{"formula": "AgAlCo2", "sg": "P3m1", "case": "+1% axial strain in the [1-100] direction", "xc": "r²SCAN+rVV10", "net magnetic moment μ [μ_B/atom]": 0.91}
{"formula": "GaSSeTl", "sg": "P63mc", "case": "+2.4% equibiaxial strain in (0001)", "xc": "HSE06+D3(BJ)", "calculated lowest direct bandgap [eV]": 0.561, "ΔE vs. the undeformed cell [meV per atom]": 11.12, "average in-plane normal stress (+ tensile, − compressive) [GPa]": 2.631}
{"formula": "CdSc2Ag", "sg": "P4/mmm", "case": "on the lattice of CdY2Ag", "xc": "SG4", "lowest zone-center optical phonon frequency (negative if imaginary) [cm⁻¹]": 58.47}
{"formula": "K2NaIrH6", "sg": "Fm-3m", "case": "+0.8% biaxial strain in the (110) plane", "xc": "OFR2", "ΔE vs. the undeformed cell [meV per atom]": 0.326, "average in-plane normal stress (+ tensile, − compressive) [GPa]": 0.631}
{"formula": "PbSeTe3Zn3", "sg": "Pmm2", "xc": "PET-MAD-S 1.6 (machine-learned potential)", "E_form [eV/atom]": -0.52}
{"formula": "IrSiTa", "sg": "F-43m", "xc": "r2SCAN meta-GGA", "lattice constant a [Å]": 5.917, "theoretical density [g/cm3]": 12.86, "mean nearest-neighbour (NN) spacing [Å]": 2.562}
{"formula": "CSi3Sn2", "sg": "Imm2", "case": "-0.75% equibiaxial strain in (100)", "xc": "r2SCAN meta-GGA", "maximum distance from C to its first-shell neighbors [Å]": 2.289, "lattice strain Δd/d0 of the (100) planes [%]": 0.533}
{"formula": "AsGeLa2Pd2", "sg": "P-6m2", "case": "under 1 GPa pressure", "xc": "PET-OMAD-S (machine-learned potential)", "atomic volume [Å3/atom]": 21.7}
{"formula": "LaMnO6Sb", "sg": "P312", "xc": "B1WC", "calculated bandgap energy [eV]": 3.81}
{"formula": "Rb2AuI", "sg": "R-3m", "xc": "BLYP", "lowest zone-center optical phonon frequency (negative if imaginary) [cm⁻¹]": 34.23, "one-third of the trace of the high-frequency dielectric tensor": 2.885, "directionally averaged long-wavelength refractive index": 1.699, "birefringence n∥ − n⊥ relative to the optic axis": -0.002}
{"formula": "BaLi2Na2P2", "sg": "R-3m", "xc": "DFT (PBEsol)", "remark": "doubtful", "one-third of the trace of the high-frequency dielectric tensor": 8.130, "directionally averaged long-wavelength refractive index": 2.851}
{"formula": "CoMn2V3", "sg": "P4/mmm", "xc": "DFT (PBEsol)", "lattice constant a [Å]": 2.848, "length of lattice vector c [Å]": 8.494, "theoretical density [g/cm3]": 7.751, "mean nearest-neighbour (NN) spacing [Å]": 2.450, "average bond length from Co to its 8 closest atoms [Å]": 2.482}
{"formula": "Se3SiTl2", "sg": "P-1", "xc": "r2SCAN meta-GGA", "remark": "without LO-TO splitting", "highest Γ-point phonon frequency [cm⁻¹]": 455}
{"formula": "ordered BaHf0.75Ti0.25O3", "sg": "Amm2", "xc": "AM05", "me* [m_e]": 2.42}
{"formula": "BiIn6SbTe4", "sg": "C2/m", "xc": "DFT (PBEsol)", "average bond length from Sb to its 6 closest atoms [Å]": 2.998, "average bond length from Bi to its 6 closest atoms [Å]": 3.065}
{"formula": "ordered Mg0.5Cd0.5PtO3", "sg": "R3", "case": "in the MgZnPt2O6 lattice", "xc": "HSE06 hybrid DFT", "calculated bandgap energy [eV]": 2.63}